| Compound | System | Method | Remark | Lower-bound log₁₀ uptake-rate ratio, TiN(100)/Si<sub>3</sub>N<sub>4</sub>, at 150 °C | Lower-bound log₁₀ uptake-rate ratio, TiN(100)/Si<sub>3</sub>N<sub>4</sub>, at 250 °C | Lower-bound log₁₀ uptake-rate ratio, TiN(100)/Si<sub>3</sub>N<sub>4</sub>, at 350 °C | Upper estimate of the log10 relative uptake rate, TiN (100) versus Si<sub>3</sub>N<sub>4</sub>, at 150 °C | Upper estimate of the log10 relative uptake rate, TiN (100) versus Si<sub>3</sub>N<sub>4</sub>, at 250 °C | Upper estimate of the log10 relative uptake rate, TiN (100) versus Si<sub>3</sub>N<sub>4</sub>, at 350 °C |
|---|---|---|---|---|---|---|---|---|---|
| bare TiN(100) compared with a-Si<sub>3</sub>N<sub>4</sub> terminated by 4.3 NH<sub>2</sub> and 4.3 NH groups per nm² | initial uptake of tricarbonyl(trimethylenemethane)ruthenium after the inhibitor butanethiol (100 Pa; a layer with a one-molecule gap in each cell wherever it stays), precursor partial pressure 10 Pa | transition-state theory on optB88-vdW//r2SCAN+rVV10 (no better than guessing on published processes) | r2SCAN+rVV10 missed its lab check on sticking probabilities; first steps on ideal surfaces, not a film's selectivity; one patch of a glass that a learned potential made; the limits are for a further step that takes 1 s or no time; the slab has a lower form; this approach missed its lab check on selectivity; uptake on TiN(100) is rough | -25.3 | -20.8 | -17.8 | -20.4 | -15.5 | -13.3 |